DFT results

## TiCu2Al (P4/mmm, #123)
PET-OMat-S (machine-learned potential) results
heat of formation: -0.21 eV atom⁻¹

## Ba4Pd4Li3AuZn4 (R3m)
AM05 results
remark: doubtful: it includes the strain energy of another functional's geometry
heat of formation: -0.39 eV atom⁻¹

## AgCu2PTe4 (I-42m, #121)
DFT-r2SCAN results
heat of formation: -0.04 eV atom⁻¹

## ordered In2.5Al0.5N2P (P3m1, #156)
DFT-HSE06 results
remark: doubtful: it includes the strain energy of another functional's geometry
heat of formation: -0.06 eV atom⁻¹

## Sr2AlNbO6 (Fm-3m, #225)
BEEF-vdW results
heat of formation: -3.09 eV atom⁻¹

## PdAl2F8 (C2/m, #12)
r2SCAN+rVV10 results
heat of formation: -2.86 eV atom⁻¹

## ordered HfTaSe3.5Te0.5 (Pm, #6)
rev-vdW-DF2 results
heat of formation: -0.96 eV atom⁻¹

## BaCuPSe4 (I-4, #82)
LAK results
remark: doubtful: it includes the strain energy of another functional's geometry
heat of formation: -0.78 eV atom⁻¹

## Y4SiO8 (C2/m, #12)
DFT-r2SCAN results
heat of formation: -3.52 eV atom⁻¹

## MgCoIr2B (P4/mmm, #123)
RPA@r2SCAN results
heat of formation: -0.20 eV atom⁻¹

## Sc10CoRu (P-1, #2)
DFT-r2SCAN results
remark: doubtful: it includes the strain energy of another functional's geometry
heat of formation: -0.15 eV atom⁻¹

## BaMg5Cd2 (Immm)
DFT-PBEsol results
heat of formation: -0.15 eV atom⁻¹

## YPtSn (F-43m, #216)
DFT-HSE06 results
heat of formation: -1.18 eV atom⁻¹

## FeAu (Pm-3m, #221)
DFT-r2SCAN results
remark: not the ground state; doubtful
heat of formation: 0.20 eV atom⁻¹

## WCrSe6 (P4/nmm)
DFT-PBEsol results
heat of formation: 0.26 eV atom⁻¹

## Ag2HfS2Se (C2/m, #12)
DFT-PBEsol results
heat of formation: -0.74 eV atom⁻¹

## TaW6Mo (P4/mmm, #123)
SevenNet-0 (machine-learned potential) results
heat of formation: -0.12 eV atom⁻¹

## K2CuAuI6 (I4/mmm)
DFT-r2SCAN results
heat of formation: -0.88 eV atom⁻¹

## Gd2AuAs3 (Pnma, #62)
PBE+U results
heat of formation: -0.91 eV atom⁻¹

## ScTa2In4 (I4/mmm, #139)
MS-PBEl results
remark: doubtful: it includes the strain energy of another functional's geometry
heat of formation: -0.06 eV atom⁻¹

## ordered MoSe1.5Te0.25S0.25 (P1, #1)
rVV10 results
heat of formation: -0.48 eV atom⁻¹

## Ag9Li (Pmmm, #47)
DFT-PBEsol results
heat of formation: -0.04 eV atom⁻¹

## Mn6InGa3Al2 (Cm, #8)
DFT (LDA) results
remark: doubtful: it includes the strain energy of another functional's geometry
heat of formation: 0.01 eV atom⁻¹

## IrSnS4 (P2/m, #10)
r2SCAN+D3(BJ) results
heat of formation: -0.54 eV atom⁻¹